DFT results

Crystal & Space group & Case & Functional & Result \\
\hline
Ni16Mg6As7 & Fm-3m & - & DFT-r2SCAN & principal EFG component Vzz at the Mg site 0.46 ×10²¹ V/m²; quadrupole asymmetry parameter for magnesium 0.00; absolute value of the nuclear quadrupole coupling constant of magnesium 2.21 MHz; position of the highest-frequency peak in the magnesium NQR spectrum 0.662 MHz \\
NaFe2Mo2O8(OH)·H2O & Cm & - & r²SCAN+U & average Bader volume of Na 8.9 Å³; average Bader volume of Fe 9.6 Å³; average Bader volume of Mo 10.7 Å³; average Bader volume of O 15.4 Å³; average Bader volume of H 1.4 Å³ \\
RuTiY2Si2 & P-4m2 & 99Ru nuclear gamma resonance (NGR) spectrum & DFT-r2SCAN & isomer shift at Ru nuclei with respect to a metallic Ru absorber -0.25 mm/s; Mössbauer quadrupole coupling of ruthenium 0.00 mm/s; principal EFG component Vzz at the Ru site 0.026 ×10²¹ V/m²; quadrupole asymmetry parameter for ruthenium 0.00 \\
InCd2CsCl6 & Cmcm & - & r²SCAN+rVV10 & minimum Cd–Cl interatomic distance 2.43 Å; minimum In–Cl interatomic distance 3.14 Å; minimum Cs–Cl interatomic distance 3.37 Å \\